- Ir(100) surface carrying 6.8 adsorbed iodine atoms per nm², with no termination before adsorption, removal of one surface atom as IrI3(g), 1.18 nm² cell: rev-vdW-DF2//r²SCAN+rVV10 (remark: not checked against measurements; an upper bound) E_rem, lowest value among the sites found, any ligands sourced from the surface 7.32 eV
- TiO2-terminated (001) face of tetragonal SrTiO3, bare to begin with, after each of 5.0 O per nm² is replaced by 2 Cl, removal of one surface atom as SrCl2(g), 1.21 nm² cell: rev-vdW-DF2//r²SCAN+rVV10 (remark: not checked against measurements; a rebuilt layer, which a real surface needn't reach; an upper bound) E_rem, lowest value among the sites found, any ligands sourced from the surface 4.95 eV
- bare GaAs(110) following oxygen adsorption, 8.9 × 10¹⁴ cm⁻² O added, removal of one surface atom as AsO(g), 1.35 nm² cell: RPBE//r²SCAN+rVV10 (remark: not checked against measurements; a rebuilt layer, which a real surface needn't reach; an upper bound) E_rem, lowest value among the sites found, any ligands sourced from the surface 3.43 eV
- α-quartz SiO2(10-10) with 7.6 vicinal silanols per nm², after adsorbing 6.1 HF per nm², removal of one surface atom as H2O(g), 1.31 nm² cell: r²SCAN+rVV10 (remark: not checked against measurements; an upper bound) E_rem, lowest value among the sites found, any ligands sourced from the surface 0.76 eV
- H-terminated Ge(111) (one H per top Ge atom) with 0.8 HF per nm² adsorbed, removal of one surface atom as GeF(g), 1.25 nm² cell: RPBE//r²SCAN+rVV10 (remark: not checked against measurements; a rebuilt layer, which a real surface needn't reach; an upper bound) E_rem, lowest value among the sites found, any ligands sourced from the surface 3.65 eV
- 4H-SiC(0001), with one H on each top Si atom, after replacing 6.1 H per nm² by Cl, removal of one surface atom as CCl4(g), 0.98 nm² cell: r²SCAN+rVV10 (remark: not checked against measurements; an upper bound; on the hexagonally stacked one of this polytype's two terraces) E_rem, lowest value among the sites found, any ligands sourced from the surface 15.53 eV
- bare InP(110) following iodine adsorption, 8.2 × 10¹⁴ cm⁻² I added, removal of one surface atom as PI3(g), 1.47 nm² cell: rev-vdW-DF2//r²SCAN+rVV10 (remark: not checked against measurements; a rebuilt layer, which a real surface needn't reach; an upper bound) E_rem, lowest value among the sites found, any ligands sourced from the surface 3.24 eV
- Si(100) 2×1 with both atoms of every dimer bearing one Br, and F in place of 5.1 Br per nm², removal of one surface atom as SiF4(g), 1.18 nm² cell: RPBE//r²SCAN+rVV10 (remark: not checked against measurements; an upper bound) E_rem, lowest value among the sites found, any ligands sourced from the surface 3.77 eV
- HF/anatase-TiO2(001) (coverage 1.6 nm⁻², clean starting surface), removal of one surface atom as H2O(g), 1.28 nm² cell: HSE06//r²SCAN+rVV10 (remark: not checked against measurements; a rebuilt layer, which a real surface needn't reach; an upper bound; the starting surface has a lower form) E_rem, lowest value among the sites found, any ligands sourced from the surface 2.69 eV
- β-Si3N4(10-10) with 4.5 NH2 and 4.5 NH per nm², after adsorbing 3.0 HF per nm², removal of one surface atom as NH3(g), 1.32 nm² cell: r²SCAN+rVV10 (remark: not checked against measurements; an upper bound) E_rem, lowest value among the sites found, any ligands sourced from the surface 0.46 eV
- bromine-modified α-Al2O3(1-102) (4.1 O/nm² of the bare surface replaced, each by 2 Br), removal of one surface atom as AlBr3(g), 1.22 nm² cell: HSE06//r²SCAN+rVV10 (remark: not checked against measurements; a rebuilt layer, which a real surface needn't reach; an upper bound) E_rem, lowest value among the sites found, any ligands sourced from the surface 2.00 eV
- HF-loaded (2.0 per nm²) GaN(10-10) with one F bound to each top Ga and one H bound to each top N, removal of one surface atom as GaF3(g), 0.99 nm² cell: RPBE//r²SCAN+rVV10 (remark: not checked against measurements; an upper bound) E_rem, lowest value among the sites found, any ligands sourced from the surface 2.07 eV